1. SrLa2TiO6 (#12): HSE06+BSE (remark: doubtful) EB of the lowest-lying direct exciton 0.759 eV, lowest dipole-allowed exciton energy 4.393 eV, index of refraction at 589 nm (excitons included) 2.235
2. Ca2As2O7 (#12), on the lattice of Ca2Ta2O7: G0W0+BSE EB of the lowest-lying direct exciton 1.353 eV, lowest dipole-allowed exciton energy 5.078 eV, index of refraction at 589 nm (excitons included) 1.684
3. SbAs3O4F4 (#1): HSE06+BSE EB of the lowest-lying direct exciton 0.964 eV, lowest dipole-allowed exciton energy 4.245 eV, index of refraction at 589 nm (excitons included) 1.993
4. hafnon (HfSiO4): HSE06+BSE EB of the lowest-lying direct exciton 1.020 eV, lowest dipole-allowed exciton energy 6.523 eV, index of refraction at 589 nm (excitons included) 2.020